{"compound": "InN₂V₇", "space_group": "P4/mmm", "method": "DFT-r2SCAN", "remark": "doubtful", "near-Fermi-level density of states (DOS, window half-width ≈ 0.2 eV) [states/eV per atom]": 0.954}
{"compound": "Zr2IrSi2", "space_group": "Immm", "method": "MS1", "remark": "doubtful: the average over energy may be far from the value at the Fermi level itself, and can even change the other way", "near-Fermi-level density of states (DOS, window half-width ≈ 0.2 eV) [states/eV per atom]": 0.508}
{"compound": "Cu₂Rh₅", "space_group": "Immm", "system": "uniaxially strained by -2.4% along [001]", "method": "DFT-PBEsol", "remark": "doubtful: the average over energy may be far from the value at the Fermi level itself, and can even change the other way", "near-Fermi-level density of states (DOS, window half-width ≈ 0.2 eV) [states/eV per atom]": 1.284}
{"compound": "CaPPd₂Si", "space_group": "I4mm", "system": "uniaxial strain ∥ [100]: +1%, transverse dimensions constant", "method": "DFT-PBEsol", "near-Fermi-level density of states (DOS, window half-width ≈ 0.2 eV) [states/eV per atom]": 0.450, "E_strained − E_unstrained [meV/atom]": 0.933, "uniaxial stress σ (positive in tension) [GPa]": 1.852}
{"compound": "AsCu₃S₃Se", "space_group": "Cm", "method": "DFT-r2SCAN", "near-Fermi-level density of states (DOS, window half-width ≈ 0.2 eV) [states/eV per atom]": 0.108}
{"compound": "AsCoPd", "space_group": "P4/nmm", "method": "DFT-PBEsol", "near-Fermi-level density of states (DOS, window half-width ≈ 0.2 eV) [states/eV per atom]": 0.199, "Voigt–Reuss–Hill shear modulus [GPa]": 54.26, "polycrystalline Young's modulus (Hill) [GPa]": 148.6, "single-crystal elastic constant C11 [GPa]": 254.1, "single-crystal elastic constant C12 [GPa]": 147.7, "single-crystal elastic constant C13 [GPa]": 143.9}
{"compound": "FeMnNi₄Pd₂", "space_group": "P4/mmm", "system": "biaxial ε_∥ = +1%, (001) plane", "method": "optB88-vdW", "near-Fermi-level density of states (DOS, window half-width ≈ 0.2 eV) [states/eV per atom]": 0.737, "spin polarisation near the Fermi level [%]": -40.09, "maximum atom-resolved spin moment [Bohr magnetons]": 3.470}
{"compound": "OSnTi₃", "space_group": "Pm3̄m", "method": "optB88-vdW", "near-Fermi-level density of states (DOS, window half-width ≈ 0.2 eV) [states/eV per atom]": 1.174, "spin polarisation near the Fermi level [%]": -0.36, "maximum atom-resolved spin moment [Bohr magnetons]": 0.657}
{"compound": "Ni₃Sb₂", "space_group": "Ibam", "method": "DFT-r2SCAN", "near-Fermi-level density of states (DOS, window half-width ≈ 0.2 eV) [states/eV per atom]": 0.452}
{"compound": "Rh₂S₆Sr", "space_group": "P3̄1m", "method": "DFT-HSE06", "near-Fermi-level density of states (DOS, window half-width ≈ 0.2 eV) [states/eV per atom]": 0.318}
{"compound": "Cr₆InSi", "space_group": "Pm3̄", "method": "DFT-PBEsol", "near-Fermi-level density of states (DOS, window half-width ≈ 0.2 eV) [states/eV per atom]": 0.621, "Voigt–Reuss–Hill shear modulus [GPa]": 116.6, "polycrystalline Young's modulus (Hill) [GPa]": 296.1, "single-crystal elastic constant C11 [GPa]": 395.0, "single-crystal elastic constant C12 [GPa]": 124.2, "single-crystal elastic constant C44 [GPa]": 105.5}
{"compound": "Li₆Mg₂Sr", "space_group": "Immm", "method": "HSE03", "near-Fermi-level density of states (DOS, window half-width ≈ 0.2 eV) [states/eV per atom]": 0.542}
{"compound": "CoFe₆", "space_group": "R3̄m", "method": "PBEsol+SOC", "near-Fermi-level density of states (DOS, window half-width ≈ 0.2 eV) [states/eV per atom]": 1.645}
{"compound": "Fe₃InMg₂", "space_group": "R3̄m", "method": "DFT-PBEsol", "near-Fermi-level density of states (DOS, window half-width ≈ 0.2 eV) [states/eV per atom]": 0.883, "spin polarisation near the Fermi level [%]": -46.11, "maximum atom-resolved spin moment [Bohr magnetons]": 2.265, "magneto-crystalline anisotropy energy per atom (positive values indicate an easy axis) [meV/atom]": -0.201, "MAE per unit volume (positive for easy-axis anisotropy) [MJ/m³]": -2.074, "orbital magnetic moment μ_L of the most magnetic species [Bohr magnetons]": 0.050}
{"compound": "ZnGa2HfO6", "space_group": "P-6m2", "method": "DFT-PBEsol", "near-Fermi-level density of states (DOS, window half-width ≈ 0.2 eV) [states/eV per atom]": 0.111}
{"compound": "AlPtV₆", "space_group": "Pm3̄", "method": "r2SCAN+rVV10", "near-Fermi-level density of states (DOS, window half-width ≈ 0.2 eV) [states/eV per atom]": 1.134}